First-principles data

Within r²SCAN, the (10$\bar{1}$2) surface of Mn-Fe-Co compound MnFe$_2$Co$_3$ (No. 164) (slab: large) is found to have an adsorption energy of H2O by r2SCAN of -0.59 eV, an adsorption energy of NH3 by r2SCAN of -0.91 eV and an adsorption energy of H2O less that of NH3 by r2SCAN of 0.32 eV.
tetragonal Cu6CeSi2(112) (P4/mmm) was studied in r²SCAN, where its adsorption energy of H2O by r2SCAN equals -0.87 eV, its adsorption energy of NH3 by r2SCAN equals -1.02 eV and its adsorption energy of H2O less that of NH3 by r2SCAN equals 0.146 eV.
hexagonal Co2Fe3Er(11-21) (P6/mmm) was studied in r²SCAN, where its adsorption energy of H2O by r2SCAN equals -1.03 eV, its adsorption energy of NH3 by r2SCAN equals -0.98 eV and its adsorption energy of H2O less that of NH3 by r2SCAN equals -0.059 eV.